Computed values

* SrAsH (P21/m): r2SCAN calculated band gap E_g 0.91 eV
* MgCdS2 (Pna21): MS-PBEl calculated band gap E_g 2.84 eV
* rutile molybdenum(IV) oxide (P4_2/mnm), (110)-oriented surface, t_film = 13.9 Å: HSE06 calculated band gap E_g 0.00 eV
* La3Cu (P4/mmm), (110) surface, 5.1 Å film: HSE06 calculated band gap E_g 0.00 eV
* FeMoCr2Ta2 (C2/m): AM05 calculated band gap E_g 0.00 eV
* Cu2P (Fm-3m), (111)-oriented surface, t_film = 9.4 Å: TM calculated band gap E_g 0.00 eV
* HgCd2Mg2S5 (Cm), (010)-oriented surface, t_film = 6.1 Å: PBEsol calculated band gap E_g 2.08 eV
* Na3Sr3Sb2Bi, (10-10)-oriented film, ca. 14 Å thick, in the ordered crystal's own setting, outermost Sr sites occupied by Eu: HISS calculated band gap E_g 1.10 eV
* NiAs-type scandium monotelluride (P6_3/mmc), (11-20)-oriented surface, t_film = 6.1 Å: HSE06 calculated band gap E_g 0.00 eV
* Au4Pt4Ti (Cm): HISS calculated band gap E_g 0.00 eV
* Ga3NiCo2 (P4/mmm), (110)-oriented surface, t_film = 3.9 Å: HSE06 calculated band gap E_g 0.00 eV
* MoNbSe2Te2 (Cm), ultrathin sheet, layer count 2: LDA+SOC calculated band gap E_g 0.00 eV